Simulation summary

formula  system  functional  remark  result
3C-SiC (space group F-43m) doped with 1.5×10²¹ cm⁻³ B occupying 3.12% of the C sites  periodic charge-neutral doping, pristine r2SCAN lattice constants, SOC not included  DFT (r2SCAN)  not checked against measurements  magnetic moment per impurity atom 0.33 μB; local magnetic moment of B 0.05 μB; contribution of B's neighbours to the magnetic moment 0.03 μB
niobium-doped R3m InGaZnO$_4$ with a dopant concentration of 3.1×10²¹ cm⁻³ (25% of the zinc sites)  crystal with separate Ga and Zn layers, neutral dopants in a periodic supercell, undoped r2SCAN lattice parameters, without SOC  TASK on r2SCAN geometries  not checked against measurements  magnetic moment per impurity atom 2.05 μB; local magnetic moment of Nb 1.59 μB; contribution of Nb's neighbours to the magnetic moment -0.03 μB
3C-SiC (F-43m) with Ga on 3.12% of the C sites (1.5×10²¹ cm⁻³)  periodic array of neutral dopants, at the undoped r2SCAN lattice, no spin-orbit coupling  TASK on r2SCAN geometries  not checked against measurements  magnetic moment per impurity atom 1 μB; local magnetic moment of Ga 0.22 μB; contribution of Ga's neighbours to the magnetic moment 0.18 μB
3C-SiC (F-43m) at a substitutional In doping level of 7.6×10²⁰/cm³ (1.56% of C sites)  periodic charge-neutral doping, pristine r2SCAN lattice constants, SOC not included  LAK on r2SCAN geometries  not checked against measurements  magnetic moment per impurity atom 1 μB; local magnetic moment of In 0.30 μB; contribution of In's neighbours to the magnetic moment 0.18 μB